Calculated properties

When the reaction CHF2CHF(g) → CHF2CF(g) + H(g) (parent molecule: 1,2,2-trifluoroethyl radical) is calculated with r²SCAN-D4//ωB97X-D3(BJ) (remark: not checked against measurements), the bond strength (BDE, 0 K) is 4.36 eV.
We ran r²SCAN-D4//ωB97X-D3(BJ) on the gas-phase dissociation Sn(OH) → Sn + OH (remark: not checked against measurements; an atom's spin-orbit lowering may be too small) and found that its bond strength (BDE, 0 K) is 3.72 eV.
When the gas-phase dissociation Hf(NH2)(NMe2) → Hf(NMe2) + NH2 is calculated with CCSD(T)//ωB97X-D3(BJ) (remark: not checked against measurements), the bond strength (BDE, 0 K) is 4.47 eV.
We ran ωB97M-V//ωB97X-D3(BJ) on the gas-phase dissociation Ga(CH2SiMe3)Cl2 → GaCl2 + CH2SiMe3 (remark: not checked against measurements) and found that its bond strength (BDE, 0 K) is 3.30 eV.
We ran ωB97M-V//ωB97X-D3(BJ) on the gas-phase dissociation GeMeI → GeI + CH3 (remark: not checked against measurements) and found that its bond strength (BDE, 0 K) is 2.63 eV.
When the gas-phase dissociation InHEt2 → InHEt + C2H5 is calculated with B2GP-PLYP-D3(BJ)//ωB97X-D3(BJ) (remark: not checked against measurements), the bond strength (BDE, 0 K) is 2.41 eV.
When the gas-phase dissociation GeMeCl2 → GeMeCl + Cl is calculated with CCSD(T)//ωB97X-D3(BJ) (remark: not checked against measurements), the bond strength (BDE, 0 K) is 2.56 eV.
We ran B2GP-PLYP-D3(BJ)//ωB97X-D3(BJ) on the gas-phase dissociation NH → N + H (remark: not checked against measurements) and found that its bond strength (BDE, 0 K) is 3.35 eV.
When the reaction HfFCl3(g) → HfCl3(g) + F(g) is calculated with CCSD(T)//ωB97X-D3(BJ) (remark: not checked against measurements), the bond strength (BDE, 0 K) is 6.86 eV.
We ran B2GP-PLYP-D3(BJ)//ωB97X-D3(BJ) on the unimolecular gas-phase decomposition of AlH2(OSiH3) to AlH2 + SiH3O (remark: not checked against measurements) and found that its bond strength (BDE, 0 K) is 5.89 eV.
When the gas-phase dissociation ZnCl(acac) → ZnCl + acac (acac: acetylacetonato) is calculated with ωB97M-V//ωB97X-D3(BJ) (remark: not checked against measurements), the bond strength (BDE, 0 K) is 4.13 eV.
When the unimolecular gas-phase decomposition of FeF2(CO)4 to FeF2(CO)3 + CO is calculated with PBE0-D3(BJ)//ωB97X-D3(BJ) (remark: not checked against measurements; a ground state's spin is unsure), the bond strength (BDE, 0 K) is 0.10 eV.
We ran CCSD(T)//ωB97X-D3(BJ) on the gas-phase dissociation MgH(OEt) → Mg(OEt) + H (remark: not checked against measurements) and found that its bond strength (BDE, 0 K) is 2.97 eV.
When the gas-phase dissociation SiClBr2 → SiClBr + Br is calculated with PBE0-D3(BJ)//ωB97X-D3(BJ) (remark: not checked against measurements), the bond strength (BDE, 0 K) is 2.35 eV.
We ran CCSD(T)//ωB97X-D3(BJ) on bond breaking in a free AgS molecule to give neutral Ag and S atoms (remark: not checked against measurements) and found that its bond strength (BDE, 0 K) is 2.22 eV.
We ran ωB97M-V//ωB97X-D3(BJ) on the gas-phase dissociation InMe2(StBu) → InMe(StBu) + CH3 (remark: not checked against measurements) and found that its bond strength (BDE, 0 K) is 2.71 eV.
We ran ωB97M-V//ωB97X-D3(BJ) on the gas-phase dissociation MoCpMe(CO) → MoCp(CO) + CH3 (remark: not checked against measurements; a ground state's spin is unsure) and found that its bond strength (BDE, 0 K) is 2.47 eV.
When the gas-phase dissociation GaMe2(NMe3) → GaMe(NMe3) + CH3 is calculated with PBE0-D3(BJ)//ωB97X-D3(BJ) (remark: not checked against measurements), the bond strength (BDE, 0 K) is 1.69 eV.
When the gas-phase dissociation CH3C≡CH → CH2C≡CH + H (parent molecule: propyne) is calculated with r²SCAN-D4//ωB97X-D3(BJ) (remark: not checked against measurements), the bond strength (BDE, 0 K) is 3.55 eV.
We ran r²SCAN-D4//ωB97X-D3(BJ) on the gas-phase dissociation SiMe2F(NHSiMe3) → SiMe2F + NHSiMe3 (remark: not checked against measurements) and found that its bond strength (BDE, 0 K) is 4.83 eV.
We ran PBE0-D3(BJ)//ωB97X-D3(BJ) on the gas-phase dissociation HfCpF3 → HfF3 + Cp (remark: not checked against measurements) and found that its bond strength (BDE, 0 K) is 4.26 eV.
When the gas-phase dissociation nBuNH2 → nPr + CH2NH2 (parent molecule: butylamine) is calculated with CCSD(T)//ωB97X-D3(BJ) (remark: not checked against measurements), the bond strength (BDE, 0 K) is 3.47 eV.
We ran PBE0-D3(BJ)//ωB97X-D3(BJ) on the gas-phase dissociation AsH2Et → AsH2 + C2H5 (remark: not checked against measurements) and found that its bond strength (BDE, 0 K) is 2.50 eV.
When the gas-phase dissociation S(OH)(OEt) → S(OEt) + OH is calculated with B2GP-PLYP-D3(BJ)//ωB97X-D3(BJ) (remark: not checked against measurements), the bond strength (BDE, 0 K) is 3.01 eV.
When the unimolecular gas-phase decomposition of LaH2(OH) to LaH2 + OH is calculated with r²SCAN-D4//ωB97X-D3(BJ) (remark: not checked against measurements), the bond strength (BDE, 0 K) is 5.26 eV.
We ran B2GP-PLYP-D3(BJ)//ωB97X-D3(BJ) on the reaction Ge(O)H(g) → GeO(g) + H(g) (remark: not checked against measurements) and found that its bond strength (BDE, 0 K) is 0.41 eV.
We ran B2GP-PLYP-D3(BJ)//ωB97X-D3(BJ) on the gas-phase dissociation Zr(NH2)3(NMe2) → Zr(NH2)3 + NMe2 (remark: not checked against measurements) and found that its bond strength (BDE, 0 K) is 3.83 eV.
We ran r²SCAN-D4//ωB97X-D3(BJ) on the gas-phase dissociation SiH2Me → SiH2 + CH3 (remark: not checked against measurements) and found that its bond strength (BDE, 0 K) is 2.92 eV.
We ran r²SCAN-D4//ωB97X-D3(BJ) on the gas-phase dissociation SnH3(NHMe) → SnH3 + NHMe (remark: not checked against measurements) and found that its bond strength (BDE, 0 K) is 2.54 eV.
We ran CCSD(T)//ωB97X-D3(BJ) on the gas-phase dissociation GaMe2(SiH3) → GaMe(SiH3) + CH3 (remark: not checked against measurements) and found that its bond strength (BDE, 0 K) is 3.17 eV.
We ran CCSD(T)//ωB97X-D3(BJ) on the gas-phase dissociation Si(O)MeCl → SiMeCl + O (remark: not checked against measurements) and found that its bond strength (BDE, 0 K) is 6.11 eV.
We ran r²SCAN-D4//ωB97X-D3(BJ) on the reaction TeO2Br2(g) → TeOBr2(g) + O(g) (remark: not checked against measurements) and found that its bond strength (BDE, 0 K) is 2.16 eV.